Q: What does PBEsol (partly with r2SCAN force constants) + T-matrix and Boltzmann transport give for the Li<sub>In</sub> defect in c-indium sesquioxide (C2 site of the In sublattice, net charge -2, 1x10^20 defects per cm^3, ignoring scattering by free electrons and holes) (remark: the same calculation in r2SCAN missed its lab check on dopants that give free carriers; the defect's scattering is probably a little low; the change in the bonds probably reaches beyond the atoms calculated; rough, as an atom is too loosely held to be harmonic)?
A: The lattice thermal conductivity at room temperature with defect scattering from force-constant changes only is 8.57 W/m-K.

Q: What does ωB97M-V//ωB97X-D3(BJ) give for the reaction RuCl2Br2⁺(g) → RuClBr2⁺(g) + Cl(g) (remark: not checked against measurements; a ground state's spin is unsure)?
A: The dissociation energy at 0 K is 2.35 eV.

Q: What does DFT (r2SCAN) give for an additional Ru atom in porous low-k organosilicate (SiCOH) containing two CH3 groups for every three Si (averaged over the lowest-energy site in each cell) (remark: not checked against measurements; the glass is a bond-switching model)?
A: The (2+/+) thermodynamic transition level above the valence band edge is 0.90 eV, the (+/0) thermodynamic transition level above the valence band edge is 2.48 eV and the (0/-) thermodynamic transition level above the valence band edge is 4.85 eV.

Task: estimate the r2SCAN+rVV10 result for w-Al<sub>0.75</sub>Sc<sub>0.25</sub>N with 12.5% Si and 4.17% compensating vacancies on the cation sublattice (stress-free, single Al<sub>28</sub>Sc<sub>12</sub>Si<sub>6</sub>N<sub>48</sub> special quasirandom structure, collective polarization reversal through the hexagonal-BN-like intermediate).
Answer: transition-state volume per cation 21.11 Å³, saddle-point c/a ratio 1.276 and computed energy band gap (at the transition state) 2.4 eV

Q: What does HSE06-D3(BJ)//r2SCAN+rVV10 give for the reaction Ge-H* + MoO2Cl2 → Ge-MoO2Cl* + HCl (ligand exchange on a hydrogen-ended surface) on Ge(111):H with one H bonded to each outermost Ge (surface supercell of 1.25 nm²) (remark: not checked against measurements)?
A: The E<sub>a</sub> (relative to the adsorbed state) is 1.14 eV, the ΔE<sub>TS</sub> with reactants at infinite separation as reference is 0.62 eV, the barrier for the back reaction of the adsorbed products is 0.56 eV and the E<sub>a</sub>,overall incl. desorption (largest energy increase from any state to a later one) is 1.14 eV.

Task: estimate the DFT (r2SCAN) result for the Pt<sub>i</sub> defect in disilicon dinitride oxide (Si<sub>2</sub>ON<sub>2</sub>) in #36.
Answer: Bader charge on Pt for defect charge state q = +2 0.67 e, Bader charge on Pt for defect charge state q = +1 0.34 e, Bader charge on Pt for defect charge state q = 0 -0.27 e, Bader charge on Pt for defect charge state q = -2 -1.41 e and Bader charge on Pt for defect charge state q = -4 -1.66 e

Task: estimate the DFT (r2SCAN) result for hydrogen interstitial in low-density a-InGaZnO<sub>4</sub> with a density of 5.24 g cm⁻³ (N = 168 atoms, sample 4) (remark: a learned potential made the glass; not checked against measurements; the RPA puts such levels lower in energy).
Answer: thermodynamic transition level (+1/-1) below E<sub>C</sub> (most favorable site per charge state, only hydride configurations at q = -1) -0.89 eV and E<sub>CBM</sub> − ε(+1/-1), each charge state in its own ground-state site -0.47 eV

Q: What does r2SCAN+rVV10 give for isolated Zr atom on substrate-free 1T-HfS<sub>2</sub> single layer with a cross-layer S vacancy pair on nearest-neighbour top and bottom sites (in its adsorbed configuration) (remark: this method missed its lab check)?
A: The d<sub>⊥</sub> from the sheet mid-plane is 2.50 angstrom.